DFT results

When Ga2AlP3 (P63mc) is calculated with r²SCAN, the K<sub>0</sub> is 88 GPa. We ran Boltzmann equation in r2SCAN on Cu2CdSiSe2S2 (C2) and found that its coherence fraction κ<sub>C</sub>/(κ<sub>P</sub> + κ<sub>C</sub>) at 300 K from r2SCAN BTE calculations is 2.97 %, its highest-to-lowest directional ratio of lattice thermal conductivity κ<sub>l</sub> at 300 K obtained by solving the BTE with r2SCAN force constants is 1.21, its minimum over directions of the lattice thermal conductivity κ<sub>l</sub> at 300 K from r2SCAN Boltzmann transport is 2.90 W/(m·K), its mean relative phonon linewidth at 300 K (BTE, r2SCAN) is 3.40 % and its directionally averaged lattice contribution to the thermal conductivity at 300 K (DFT, r2SCAN) is 3.3 W/(m·K). We ran phonons alone in r2SCAN, at 300 K on Sc<sub>3</sub>ZrN<sub>4</sub> (I4/mmm, tetragonal) and found that its electron mean free path λ at 300 K (r2SCAN, with any SOC correction) is 16.0 nm and its phonon-limited electrical resistivity at 300 K (r2SCAN, including any spin-orbit correction) is 11.01 uOhm cm. When columbite-type nickel(II) niobate is calculated with r2SCAN+U, the calculated direct band gap is 3.54 eV and the calculated band gap in the presence of spin-orbit coupling is 3.16 eV. In experiments on it, the band gap is 2.2 eV (columbite-type orthorhombic). We ran r2SCAN+rVV10 on PbHg<sub>2</sub>Te<sub>4</sub> (I-4, tetragonal) and found that its cell volume per atom is 35.1 Å3/atom. When Cd<sub>2</sub>Te<sub>3</sub>O<sub>8</sub> (C2/c, monoclinic) (temperature: 900, bands: hse06, carriers: holes, doping: 19) is calculated with AMSET without the carriers' screening of phonons (r2SCAN's bands fitted to HSE06's, with spin-orbit coupling), the S (AMSET, p = 10¹⁹ cm⁻³, T = 900 K) is 603 μV K⁻¹, the peak thermoelectric power factor (PF) for holes calculated with AMSET at 900 K is 0.8 μW/(cm K²), the maximum p-type power factor along the best axis at 900 K from AMSET is 1.0 μW/(cm K²), the AMSET p-type PF_best/PF_worst at 900 K and the optimal doping for the best axis is 1.7 and the ZT_max (p-type, T = 900 K, κ<sub>ph</sub> assumed) is 0.07. When the Ga<sub>3</sub>AlAs<sub>4</sub>(102) surface (I-42m, tetragonal) is calculated with r²SCAN, the surface energy per unit area is 0.75 J/m^2. When TiNb<sub>4</sub>MoSn<sub>2</sub> (P-4m2, tetragonal) is calculated with r²SCAN, the net magnetic moment μ is 0.00 μB per atom. When Ca<sub>7</sub>Bi<sub>3</sub>O<sub>2</sub> (Cmmm, orthorhombic) is calculated with r2SCAN+rVV10, the cell volume per atom is 24.5 Å3/atom. We ran r²SCAN on Mg2CdAs2 (Ibca) and found that its enthalpy of formation is -0.58 eV atom⁻¹. When the KCaH<sub>3</sub>(100) surface (Pnma, orthorhombic) is calculated with r²SCAN, the surface energy per unit area is 0.49 J/m^2. We ran r²SCAN on the (11-20) surface of Ag3Au3Ge4Si6P12 (R3m) (remark: may be polar) and found that its surface energy per unit area is 0.96 J/m^2. When V5O6 (P-1) is calculated with r2SCAN+U, the cell volume per atom is 10.3 Å3/atom. We ran HSE on Ba<sub>2</sub>Ta<sub>2</sub>O<sub>7</sub> (Cmcm, orthorhombic) and found that its phonon mean free path at 50% cumulative lattice thermal conductivity at 300 K (BTE, HSE06) is 6.5 nm, its κ<sub>L</sub>,avg (300 K, isotopically pure, BTE, HSE06) is 3.37 W/(m·K) and its proportion of heat-carrying phonon scattering due to 4-phonon interactions at 300 K (Peierls-Boltzmann equation, HSE06 hybrid functional) is 7.8 %. When beta-strontium dibromide (Fm-3m, cubic) is calculated with G0W0 with spin-orbit coupling, the calculated bandgap is 6.64 eV. We ran r²SCAN on the BeSiP<sub>2</sub>(110) surface (Pna2<sub>1</sub>, orthorhombic) (remark: may be polar) and found that its surface energy per unit area is 1.26 J/m^2. We ran r²SCAN on the pyrochlore lutetium dititanate(111) surface (Fd-3m, cubic) and found that its surface energy per unit area is 1.20 J/m^2. When GeB<sub>2</sub>O<sub>5</sub> (C2, monoclinic) is calculated with r²SCAN, the calculated direct band gap is 5.08 eV. We ran the Bethe-Salpeter equation (on r2SCAN's bands) on TlGa<sub>3</sub>Al<sub>4</sub>I<sub>16</sub> (P2, monoclinic) (gap: HSE06) and found that its BSE binding energy of the lowest singlet exciton is 0.622 eV, its energy offset ΔE of the lowest optically bright exciton from the lowest singlet state is 24 meV, its offset above S<sub>1</sub> of the lowest singlet exciton that is not optically dark is 23 meV, its total oscillator strength density of the lowest-lying bright exciton is 0.28 per nm³, its f<sub>osc</sub> (first bright exciton, optimal polarization) is 0.8 per nm³ and its ΔE<sub>ST</sub> is 608.4 meV. When Tl<sub>2</sub>In<sub>2</sub>Ga<sub>2</sub>Te<sub>9</sub> (P-4, tetragonal) is calculated with r2SCAN+rVV10, the theoretical density is 6.53 g cm⁻³, the signed distance to the hull of all other phases (positive above) is 35 meV atom⁻¹ and the atomization energy per atom is 2.93 eV atom⁻¹. We ran r2SCAN+rVV10 on Ge4Te3Se (Pm) and found that its theoretical density is 5.74 g cm⁻³, its signed distance to the hull of all other phases (positive above) is 61 meV atom⁻¹ and its atomization energy per atom is 3.36 eV atom⁻¹. When TaSi<sub>2</sub>P<sub>4</sub> (P6<sub>3</sub>/mmc, hexagonal) is calculated with Eliashberg theory (on r2SCAN's linear response, with PBEsol's spin-orbit correction), the ξ<sub>0</sub> (clean limit, r2SCAN + any SOC correction) is 39 nm, the r2SCAN λ⟨ω²⟩ with spin-orbit correction where applied is 329 meV² and the Allen-Dynes logarithmic average frequency ω<sub>ln</sub> (r2SCAN, any SOC correction included) is 11.6 meV. When the Ag<sub>2</sub>HgSiTe<sub>2</sub>Se<sub>2</sub>(001) surface (C2, monoclinic) is calculated with r2SCAN+rVV10, the surface energy per unit area is 0.37 J/m^2. We ran r2SCAN, at 300 K with vibrations on ScAlTeO<sub>6</sub> (P312, trigonal) and found that its phonon-corrected volume V at 300 K from the r2SCAN meta-GGA is 10.93 Å3/atom.